Calculated properties

With r2SCAN, we obtain for O4RuZn in No. 13 an elastic modulus c11 of 201 GPa, an elastic modulus c12 of 125 GPa, an elastic modulus c13 of 120 GPa, an elastic modulus c22 of 241 GPa, an elastic modulus c23 of 121 GPa and an elastic modulus c33 of 301 GPa.
With r2SCAN, we obtain for AlCu6Ga in No. 25 an elastic modulus c44 of 38.6 GPa, an elastic modulus c55 of 54.1 GPa and an elastic modulus c66 of 54.4 GPa.
With r2SCAN, we obtain for NaZn2(HPO4)(PO4) in P-1 an elastic modulus c44 of 23.5 GPa, an elastic modulus c55 of 23.5 GPa, an elastic modulus c66 of 18.8 GPa, an elastic modulus c14 of 4.8 GPa, an elastic modulus c15 of -1.7 GPa and an elastic modulus c16 of 1.5 GPa.
Calculations on Mg2(SeO3)F2 in Pnma with r2SCAN yield an elastic modulus c11 of 148 GPa, an elastic modulus c12 of 42.4 GPa, an elastic modulus c13 of 41.0 GPa, an elastic modulus c22 of 196 GPa, an elastic modulus c23 of 42.9 GPa and an elastic modulus c33 of 119 GPa.
Calculations on CrFeP in No. 62 with r2SCAN yield an elastic modulus c44 of 155 GPa, an elastic modulus c55 of 154 GPa and an elastic modulus c66 of 141 GPa.
Calculations on AlIr2Sc2 in No. 71 with r2SCAN yield an elastic modulus c44 of 22.4 GPa, an elastic modulus c55 of 39.6 GPa and an elastic modulus c66 of 64.3 GPa.
With r2SCAN, we obtain for Al20V2Y in No. 227 an elastic modulus c11 of 175 GPa, an elastic modulus c12 of 64.4 GPa and an elastic modulus c44 of 69.3 GPa.
With r2SCAN, we obtain for F2MgSSr in No. 99 an elastic modulus c11 of 134 GPa, an elastic modulus c12 of 46.3 GPa, an elastic modulus c13 of 54.2 GPa, an elastic modulus c33 of 59.6 GPa, an elastic modulus c44 of 25.3 GPa and an elastic modulus c66 of 58.4 GPa.
Calculations on GdO6PtSb in No. 149 with r2SCAN yield an elastic modulus c11 of 288 GPa, an elastic modulus c12 of 148 GPa, an elastic modulus c13 of 117 GPa, an elastic modulus c33 of 176 GPa, an elastic modulus c44 of 79.8 GPa and an elastic modulus c15 of 15.0 GPa.
With r2SCAN, we obtain for CaCuFTe in No. 129 an elastic modulus c11 of 122 GPa, an elastic modulus c12 of 29.3 GPa, an elastic modulus c13 of 46.9 GPa, an elastic modulus c33 of 82.3 GPa, an elastic modulus c44 of 6.4 GPa and an elastic modulus c66 of 17.5 GPa.
With r2SCAN+rVV10, we obtain for C8H4MnO4 in No. 13 an elastic modulus c46 of 11.4 GPa.
With r2SCAN, we obtain for BiHf2InPd2 in No. 122 an elastic modulus c11 of 184 GPa, an elastic modulus c12 of 93.9 GPa, an elastic modulus c13 of 92.3 GPa, an elastic modulus c33 of 180 GPa, an elastic modulus c44 of 62.2 GPa and an elastic modulus c66 of 61.4 GPa.
Calculations on Ba5Si4 in C2/m with r2SCAN yield an elastic modulus c11 of 38.9 GPa, an elastic modulus c12 of 27.5 GPa, an elastic modulus c13 of 18.6 GPa, an elastic modulus c22 of 63.6 GPa, an elastic modulus c23 of 18.2 GPa and an elastic modulus c33 of 57.6 GPa.
With r2SCAN, we obtain for VCo4Al5 in P4/mmm an elastic modulus c11 of 325 GPa, an elastic modulus c12 of 66.3 GPa, an elastic modulus c13 of 106 GPa, an elastic modulus c33 of 207 GPa, an elastic modulus c44 of 152 GPa and an elastic modulus c66 of 122 GPa.
With r2SCAN, we obtain for AgMnS2 in No. 12 (remark: elastically unstable) an elastic modulus c11 of 92.0 GPa, an elastic modulus c12 of 31.0 GPa, an elastic modulus c13 of 45.7 GPa, an elastic modulus c22 of 82.8 GPa, an elastic modulus c23 of 47.9 GPa and an elastic modulus c33 of 207 GPa.
With r2SCAN, we obtain for Al4Au3NiY2 in No. 115 an elastic modulus c11 of 166 GPa, an elastic modulus c12 of 71.4 GPa, an elastic modulus c13 of 97.6 GPa, an elastic modulus c33 of 162 GPa, an elastic modulus c44 of 40.3 GPa and an elastic modulus c66 of 37.1 GPa.
With r2SCAN, we obtain for AgMnO4 in No. 14 an elastic modulus c46 of -7.4 GPa.
With r2SCAN, we obtain for MnCo3As4 in P2/m an elastic modulus c44 of 47.9 GPa, an elastic modulus c55 of 79.3 GPa, an elastic modulus c66 of 81.4 GPa, an elastic modulus c15 of -2.4 GPa, an elastic modulus c25 of -3.2 GPa and an elastic modulus c35 of 6.5 GPa.
Calculations on CuPdO2 in Pmna with r2SCAN yield an elastic modulus c11 of 378 GPa, an elastic modulus c12 of 147 GPa, an elastic modulus c13 of 150 GPa, an elastic modulus c22 of 182 GPa, an elastic modulus c23 of 150 GPa and an elastic modulus c33 of 185 GPa.
With r2SCAN, we obtain for F6KNaTh in No. 147 an elastic modulus c15 of -2.4 GPa.
With r2SCAN, we obtain for CInZr2 MAX phase in No. 194 an elastic modulus c11 of 265 GPa, an elastic modulus c12 of 66.1 GPa, an elastic modulus c13 of 62.3 GPa, an elastic modulus c33 of 232 GPa and an elastic modulus c44 of 78.7 GPa.
With r2SCAN, we obtain for La3RhZn in No. 69 an elastic modulus c11 of 71.9 GPa, an elastic modulus c12 of 40.3 GPa, an elastic modulus c13 of 43.8 GPa, an elastic modulus c22 of 54.5 GPa, an elastic modulus c23 of 52.1 GPa and an elastic modulus c33 of 84.2 GPa.
Calculations on C3Cr2Gd2 in No. 12 with r2SCAN yield an elastic modulus c46 of 19.4 GPa.
With r2SCAN+rVV10, we obtain for C22H20Mn2N4O12P2 in No. 2 an elastic modulus c24 of -1.7 GPa, an elastic modulus c25 of -2.5 GPa, an elastic modulus c26 of 2.2 GPa, an elastic modulus c34 of 3.8 GPa, an elastic modulus c35 of -3.5 GPa and an elastic modulus c36 of -3.4 GPa.